DFT results

r2SCAN molecular dynamics gives the recoil ejection of TiO from the surface of clean TiN(100) after replacing N with 2 O at 5.6 nm⁻² (kick along the outward normal to the group TiO as a whole with ligands that it shared with its neighbours, which has 3 Ti-N, 2 Ti-O and 1 O-Ti bonds to the surface and whose Ti lies 1.77 Å below the highest atom, 0.71 nm² cell at 0 K) (remark: not checked against measurements) an estimated outward kinetic energy of the ejected TiO after a recoil of 13.95 eV of 2.20 eV, an estimated outward kinetic energy of the ejected TiO after a recoil of 14.75 eV of 3.54 eV and an estimated outward kinetic energy of the ejected TiO after a recoil of 16.49 eV of 5.91 eV.